A two-dimensional (2D) nanosheet of WMoS2Te2 [Pm] (1L) was studied in rVV10, where its ionization energy equals 5.09 eV. Within optB86b-vdW, the (100) surface of Al2BP2As [I-4m2] (3.6 Å film) is found to have a computed band gap of 1.67 eV. Within GGA-PBEsol, Cl substituting for Br (site 2 of 2) in RbK2SbBr6 [R3] (1 in 18) is found to have a substitution energy of -0.24 eV. A neutral Al_{Ti} center (site 5 of 6) in Ti6Cu5Al [P4mm] (48-site supercell, all Δμ = 0 relative to the elemental phases) was studied in r2SCAN+rVV10, where its formation energy equals -0.07 eV. A Ru_{Zn} center (site 2 of 4) in 8H-zinc sulfide [P63mc] (1/24 substitution) was studied in r²SCAN, where its computed widest gap near the Fermi level equals 0.531 eV and its computed gap between filled and empty levels equals 0.000 eV. Experimentally, undoped ZnS (8H, P63mc) has a band gap of 3.83 eV. a (010)-oriented double perovskite Sr2YSbO6 surface (8.8 Å thick film) was studied in HISS+SOC, where its ionization energy equals 7.17 eV. A Se_{Br} center (site 2 of 3) in CuFeBr3I [P1] (1/12 substitution) was studied in r²SCAN, where its lattice constant a equals 5.815 Å, its lattice constant b equals 5.895 Å, its lattice constant c equals 6.798 Å, its mean distance from the doped site to its 2 nearest neighbours equals 2.283 Å and its change in volume per atom equals -1.206 %. Within GGA-PBEsol, a (100)-oriented AgCuF3 surface [Pnma] (11.1 Å thick film) is found to have a largest spin moment on one atom of 0.551 μB. Within HSE, a (001)-oriented La5SiTe4 surface [I4/m] (12.7 Å thick film) is found to have a work function of 2.79 eV. Within r²SCAN, a (100)-oriented BaMnCoP2 surface [I-4m2] (3.8 Å thick film) is found to have a mean distance to the nearest neighbour of 2.404 Å, a distance between the film's outermost nuclei of 4.805 Å and a shortest distance between two atoms of 2.131 Å. A Cu_{Pt} center (site 3 of 5) in RuPt12Pd3 [P4/mmm] (1/24 substitution) was studied in GGA-PBEsol, where its density of states within about 0.4 eV of the Fermi level equals 1.418 states/eV per atom. A Co_{Ga} center in wurtzite gallium phosphide [P63mc] (1/18 substitution) was studied in HSE, where its computed gap between filled and empty levels equals 0.000 eV, its net spin moment of the cell equals 2 μB and its largest spin moment on one atom equals 2.180 μB. Ta3TiRh4Cu16 [P-43m] was studied in r²SCAN, where its formation energy equals -0.16 eV per atom. Within GGA-PBEsol, a neutral Al_{Pt} center (5-fold site) in LaPt2AlSi [P4/nmm] (40-site supercell, all Δμ = 0 relative to the elemental phases) is found to have a formation energy of 1.73 eV. Within HSE06+D3, Lu6TeO12 [R-3] is found to have a volume of 12.9 Å³ per atom. Within BEEF-vdW, ordered Pt3Al0.25Ga0.75 [P-42m] (remark: doubtful: it includes the strain energy of another functional's geometry) is found to have a formation energy of -0.48 eV per atom. Within EV93, a neutral Zr vacancy in Zr2IrCo3 [R-3m] (24-atom cell) is found to have a density of states within about 0.4 eV of the Fermi level of 1.162 states/eV per atom, a spin polarisation near the Fermi level of -30.61 %, a net spin moment of the cell of 10.41 μB and a largest spin moment on one atom of 1.160 μB. A Ga_{Pb} center (site 2 of 3) in Pb3Sn2HgTe6 [Pm] (1/6 substitution) was studied in r2SCAN+rVV10, where its substitution energy equals 0.80 eV. Within GGA-PBEsol, a (010)-oriented VHf2NbC4 surface [C2/m] (7.9 Å thick film) is found to have a density of states within about 0.2 eV of the Fermi level of 0.294 states/eV per atom. Within r²SCAN, the (11-20) surface of NbCu2 [P6/mmm] (8.5 Å film) is found to have a density of states within about 0.2 eV of the Fermi level of 0.833 states/eV per atom. Within GGA-PBEsol, FeCo3Ni2 [P3m1] is found to have a lattice constant a of 2.456 Å, a lattice constant c of 12.08 Å, a density of 9.209 g/cm³, a mean distance to the nearest neighbour of 2.444 Å and a shortest distance between two atoms of 2.434 Å. Within PET-OMAD-S (machine-learned potential), SrCaCu4Al6 [P6/mmm] is found to have an elastic constant C44 of 57.55 GPa, a highest zone-centre vibration of the computed cell of 402.5 cm⁻¹, an energy of mixing from SrCu2Al3 and CaCu2Al3 in the P6/mmm structure of 1.412 meV/atom, a Poisson's ratio (Hill average) of 0.231, a longitudinal speed of sound in a polycrystal of 5.796 km/s and a transverse speed of sound in a polycrystal of 3.429 km/s. Within WC, a Bi_{W} center (4-fold site) in lanthanum(III) tungstate [C2/c] (1/6 substitution) is found to have a net spin moment of the cell of 1 μB and a largest spin moment on one atom of 0.224 μB. Within PET-OMat-S (machine-learned potential), a (001)-oriented surface of K2NiF4-type potassium tetrafluorocobaltate(II) (19.6 Å thick film) is found to have a surface energy of 0.19 J/m².